DFT results

## clean (0001) face of Al₂O₃ in the alpha phase, Al atom (bonded to 3 C, and to O and Al of the surface) of intact adsorbed AlEt3, areal coverage of 0.73 per square nanometer
HSE06 ΔSCF on r2SCAN+rVV10 geometries results
remark: its lab check passed, but had no case like this; its calibration, in a metal, may not carry over; at best metastable, as a reacted form is lower
aluminum 2p3/2 ionisation energy referred to the adsorbate-free surface's vacuum level after calibration against a single measured line: 78.31 eV

## a-InGaZnO₄, In atom (with a share of the trapped electrons; neighbours O at 2.10, 2.23, 2.25, 2.36 and 2.44 Å; nearest metal In at 2.79 Å; 5.1 Å from the defect) at interstitial H (charge -1; as a hydroxyl; nearest metals Zn at 2.4 Å, Ga at 2.5 Å, Ga at 2.5 Å, In at 2.7 Å and Zn at 3.2 Å)
r2SCAN ΔSCF results
remark: not checked against measurements; a learned potential made the glass; metals trap two of the electrons, and in HSE06 such forms are almost never as stable as charge +1; includes a lasting rearrangement of the glass; without the cell's charged background, about 0.2 eV higher per unit of positive charge
ΔEB(In 3d) with respect to the pristine-film In average: -0.36 eV

## surface-hydroxylated m-ZrO₂(1̄11) (4.5 OH_br/nm²), O atom (in C4H10O3P; bonded to P; accepting an H bond from O) of reacted BuPO3H2 (split into C4H10O3P (on Zr) and H (on O)), areal coverage of 0.75 per square nanometer
PBEsol ΔSCF on r2SCAN+rVV10 geometries results
remark: its lab check passed, but had no case like this; other products may be lower
oxygen 1s ionisation energy referred to the adsorbate-free surface's vacuum level after calibration against a single measured line: 535.73 eV
O 1s core-level shift with respect to the substrate line: 0.90 eV

## wurtzite AlN with La on 16.7% of the cation sites, (0001) film at +1% biaxial strain, one quasi-random Al40La8N48 cell, single domain
PBEsol results
remark: not checked against measurements
stiffness tensor element c11: 259 GPa
stiffness tensor element c12: 118 GPa
stiffness tensor element c13: 102 GPa
stiffness tensor element c33: 269 GPa
stiffness tensor element c44: 76 GPa

## splitting of surface-bound CH₃C into surface-bound CH₂C and one hydrogen adatom on the molybdenum/silicon-terminated (110) face of tetragonal MoSi₂
r2SCAN+rVV10//rev-vdW-DF2 results
remark: not checked against measurements
energy change of the surface reaction, each species adsorbed on its own: 0.40 eV

## the reaction Ti(N(CH3)2)2Cl2* → Ti(N(CH3)2)Cl2* + N(CH3)2* on Al-terminated γ-TiAl(110)
rev-vdW-DF2 results
remark: this method puts whole depositions too far uphill
energy change of the surface reaction, each species adsorbed on its own: 0.03 eV

## amorphous indium zinc oxide (1:3 In:Zn) with one O replaced by F, site: O, original neighbors: Zn 1.93 Å, Zn 2.02 Å, Zn 2.03 Å, In 2.11 Å, Fermi level: CBM, reference states: ½F₂ and ½O₂
DD-PBE0 results
remark: a learned potential made the glass; not checked against measurements; one site in one model
charged-state formation energy (q = +1): -0.41 eV
charged-state formation energy (q = -1): 0.56 eV

## reaction Mo((CH3)3CN)2(N(CH3)2)* → Mo((CH3)3CN)2* + N(CH3)2* on Mo(111)
optB88-vdW//rev-vdW-DF2 results
remark: this method puts whole depositions too far uphill
energy change of the surface reaction, each species adsorbed on its own: -0.73 eV

## S on W's site in free-standing monolayer WS2 (2H) under 4% biaxial tension
HSE06 results
remark: not checked against measurements
formation energy when neutral (from α-S and bcc W): 5.66 eV
formation energy of the neutral defect under W-rich conditions: 6.95 eV
formation energy of the neutral defect under S-rich conditions: 3.08 eV

## reaction Rh(acac)3(g) + 9 (CH3)2NNH2(g) → Rh(s) + 9 CH3NCH2(g) + 9 HCN(g) + 6 CO(g) + 39/2 H2(g), acac: acetylacetonate
ωB97M-V with measured sublimation enthalpies results
remark: this method missed its lab check
298 K reaction enthalpy: 18.35 eV

## diamond cubic elemental silicon, vanadium interstitial, defect conc. 1E20/cm3, q = +2, 3 unpaired e⁻, excl. free-carrier scattering
PBEsol (partly with r2SCAN force constants) + T-matrix and Boltzmann transport results
remark: the same calculation in r2SCAN missed its lab check on dopants that give free carriers; leaves out scattering by the defect's spin or reorientation
loss of lattice thermal conductivity (LTC) at 300 K: 36 %
defect-induced thermal resistivity at 300 K: 4.2 m K/kW

## the reaction W(CH3C(CH2)(CH3)N)((CH3)3CN)* → W((CH3)3CN)* + CH3C(CH2)(CH3)N* on W(110)
harmonic transition-state theory on rev-vdW-DF2 results
remark: this method missed its lab check on barriers; a bond is so stretched that an adsorbate may be little more than its pieces; a ligand is bound by another atom than usual
base-10 logarithm of the per-site reverse rate constant in s⁻¹ at 300 °C and unit coverages: 5.2

## 0.25 ML O(hcp)/Ru(0001)-(2×2), surface Ru atom (bonded to 9 Ru, and to N of the adsorbate; 1.2 Å below the adsorbate-free surface's top heavy atom) beside the adsorbed product of the step NH3 → NH2* + H* (NH3 dissociates at a bond to H), areal coverage of 0.99 per square nanometer
r2SCAN+rVV10 results
remark: the product may have lower forms
lower end of the Ru–Ru bond-length range: 2.57 angstrom
longest Ru–Ru bond length: 2.74 angstrom
d(Ru–N_ads): 2.07 angstrom

## zinc-blende GaAs (F-43m), B on Ga's site, neutral, 1e20 defects/cm³, 300 K, relaxation-time approximation
PBEsol (partly with r2SCAN force constants) + T-matrix and Boltzmann transport results
remark: the same calculation in r2SCAN missed its lab check
vibrational frequency below which modes carry 50% of the phonon heat flux: 1.4 THz
phonon MFP Λ at κ_cum/κL = 50%: 260 nm

## dangling bond on an O atom bonded to two Al, near the interface between amorphous Al₂O₃ and 1L MoS₂, 1.2 Å from interface 1 on the amorphous Al₂O₃ side
HSE06+D3(BJ) results
remark: one site in one model; shallow levels aren't counted; the defect moves or rebonds away from this site; includes a wider rearrangement of the stack; its depth differs with its charge
lowest-energy charge state when the Fermi level lies at the monolayer MoS₂ valence-band edge: 1 e
stable defect charge at EC − EF = 0 in 1L MoS₂: -1 e

## gaseous TeMeBr, name: bromo(methyl)tellurium
ωB97X-D3(BJ) results
interatomic distance d(Te-C): 2.119 angstrom
interatomic distance d(Te-Br): 2.472 angstrom
bond angle ∠(Br–Te–C): 95 degrees

## wurtzite GaN (P63mc), O on N's site next to a vacancy of N, in its lowest form at each charge
r2SCAN results
remark: not checked against measurements
relaxation volume ΔV_rel of the 0 charge state: -1.5 Å3
biaxial strain coefficient of the formation energy, (001) plane, tensile strain positive, charge state q = 0: 37 meV/%
lowest slope of formation energy vs. tensile strain among defect orientations, uniaxial stress along [100], charge 0: -31 meV/%
highest slope of formation energy vs. tensile strain among defect orientations, uniaxial stress along [100], charge 0: 99 meV/%

## hydroxyl-covered monoclinic HfO₂(1̄11) with OH densities of 2.3 nm⁻² (terminal) and 2.3 nm⁻² (bridging), F atom (bonded to C; one of 6 alike) of intact adsorbed octafluorocyclobutane, areal coverage of 0.76 per square nanometer
HSE06 ΔSCF on r2SCAN+rVV10 geometries results
remark: its lab check passed, but had no case like this
fluorine 1s ionisation energy referred to the adsorbate-free surface's vacuum level after calibration against a single measured line: 694.36 eV

## amorphous In-Ga-Zn oxide (In:Ga:Zn = 2:1:1), O atom (bonded to 1 In, 1 Ga and 1 Zn; 3.49 Å from the defect) at interstitial H (charge -1; as a hydroxyl; nearest metals Ga at 2.3 Å, Ga at 2.4 Å, Zn at 2.6 Å, Zn at 2.6 Å and Zn at 2.6 Å)
r2SCAN results
remark: such values missed their lab check; a learned potential made the glass; it may ionize in a larger cell; metals trap two of the electrons, and in HSE06 such forms are almost never as stable as charge +1
oxygen-17 quadrupolar coupling C_Q: 4.48 MHz
EFG asymmetry parameter η: 0.26

## amorphous In-Ga-Zn oxide (In:Ga:Zn = 2:2:1), In atom (bonded to 6 O; 2.63 Å from the defect) at interstitial H (charge -1; as a hydroxyl; nearest metals Ga at 2.6 Å, In at 2.6 Å, Ga at 2.6 Å, In at 2.7 Å and Ga at 3.1 Å)
LAK on r2SCAN geometries results
remark: such values missed their lab check, which had only other elements; a learned potential made the glass; it may ionize in a larger cell; metals trap two of the electrons, and in HSE06 such forms are almost never as stable as charge +1
C_Q(¹¹⁵In): -212 MHz

## the gas-phase dissociative ionization e⁻ + Ge(OH)(dmamp) → Ge(dmamp)⁺ + OH + 2 e⁻, dmamp: 1-dimethylamino-2-methyl-2-propoxo
B2GP-PLYP-D3(BJ)//ωB97X-D3(BJ) results
remark: not checked against measurements
Eth (thermochemical, 0 K): 9.53 eV

## atomic Al adsorbed on Al-terminated θ-CuAl2(001)
r2SCAN+rVV10//rev-vdW-DF2 results
remark: the same calculation in rev-vdW-DF2 missed its lab check
E_f vs. bulk Al: 0.16 eV

## [Fe(C₂H₃N₃)₂(H₂O)₄]3+ in water, octahedral, sextet, ligand bound by 2 ring N, protonated at ring N ×2; ligand, in any protonation state: 1,2,4-triazole
ωB97M-V/SMD//B3LYP-D4 with 12 explicit outer waters results
total IAO charge on the outer water molecules: 0.71 e

## methyl-terminated amorphous SiO₂ with residual OH (2.8 Si-CH₃ and 1.4 OH per nm²), a model of SiOCH, butylphosphonic acid adsorbed, 1.45 nm² of surface per supercell
transition-state theory on rev-vdW-DF2//r2SCAN+rVV10 results
remark: not checked against measurements; one patch of a glass that a learned potential made; the slab may have a lower form
molecular desorption activation energy from the local Arrhenius slope at 250 °C: 1.10 eV
base-10 logarithm of the rate constant for desorption of the intact molecule in s⁻¹ at 150 °C: 6.4
base-10 logarithm of the rate constant for desorption of the intact molecule in s⁻¹ at 250 °C: 8.9
base-10 logarithm of the rate constant for desorption of the intact molecule in s⁻¹ at 350 °C: 10.6
base-10 logarithm of the rate constant for desorption of the intact molecule in s⁻¹ at 450 °C: 11.8

## neutral Sr atom interacting with a neutral Zr atom in vacuum, lowest electronic state found, unrestricted calculation
scalar-relativistic r2SCAN results
net number of unpaired spins at a separation of 0.3 Å: 0.00
net number of unpaired spins at a separation of 0.35 Å: 0.00
net number of unpaired spins at a separation of 0.4 Å: 0.00
net number of unpaired spins at a separation of 0.45 Å: 0.00
net number of unpaired spins at a separation of 0.5 Å: 2
net number of unpaired spins at a separation of 0.6 Å: 2

## amorphous indium zinc oxide (1:5 In:Zn) with one O replaced by F
r2SCAN results
remark: a learned potential made the glass; not checked against measurements; the sites that gave a value needn't be typical
σ(ΔE_rxn) over sites for filling V_O from ½F₂ (q = 0 → +1, EF = EC): 0.15 eV
σ(ΔE_rxn) over sites for filling V_O from ½F₂ (q = +2 → +1, EF = EC): 0.36 eV

## 4H-SiC (P63mc), Cl on C's site next to interstitial H, 4H polytype, charge 0, Cs symmetry
RPBE at r2SCAN's lattice results
H-Si bond distance at the defect site: 1.500 angstrom

## AA-stacked bilayer WSe₂ (parallel, AbA AbA), out-of-plane pressure of 1 GPa, stacking labeled bottom to top, anions in uppercase
r2SCAN+rVV10 results
remark: not checked against measurements
relative enthalpy ΔH with respect to AbA BcB stacking: 102.98 meV per unit cell
vertical separation between the closest atomic planes of neighboring layers: 3.720 angstrom

## the gas-phase ligand exchange WBr5 + BH3 → WHBr4 + BH2Br
PW6B95-D3(BJ)//ωB97X-D3(BJ) results
remark: not checked against measurements; strong spin-orbit coupling is left out
enthalpy change from reactants to products at 298 K: -8.2 kJ mol⁻¹

## polar orthorhombic (Pca21) HfO2 with Si on 6.25% of the cation sites, (001) film at -1% biaxial strain, one quasi-random Hf30Si2O64 cell, uniform polarization reversal with the polar and spacer layers swapping roles
LDA results
remark: the same calculation in r2SCAN+rVV10 missed its lab check; real films switch at far lower fields
forward-switching intrinsic Ec, from the steepest gradient of the energy–polarization path: 10.7 MV/cm
theoretical intrinsic coercivity from the steepest slope of the polarization-reversal path, backward: 11.1 MV/cm

## amorphous indium gallium zinc oxide with an atomic ratio of In:Ga:Zn = 1:2:1, Zn atom (bonded to 5 O; 3.66 Å from the defect) at an O vacancy holding one H (charge -1; as H on metal; the missing O was bonded to 2 In and 1 Ga; nearest metals Ga at 1.6 Å, In at 1.9 Å, In at 2.3 Å, In at 3.2 Å and Zn at 3.3 Å)
LAK on r2SCAN geometries results
remark: such values missed their lab check; a learned potential made the glass; metals trap two of the electrons, and in HSE06 such forms are almost never as stable as charge +1
C_Q(⁶⁷Zn): -26.3 MHz

## hexagonal AlLu₃Ni₈ (P6₃/mmc), crystal structure from r2SCAN
HSE06 + Boltzmann transport with a constant mean free path results
remark: not checked against measurements
orbital contribution to the transverse MR ratio (3-axis avg., B·λ = 100 T·nm): 4.8 %
orbital contribution to the transverse MR ratio (3-axis avg., B·λ = 1000 T·nm): 96 %
longitudinal orbital magnetoresistance Δρ/ρ at Bℓ = 100 T nm, averaged over three axes: 2.3 %
longitudinal orbital magnetoresistance Δρ/ρ at Bℓ = 1000 T nm, averaged over three axes: 35 %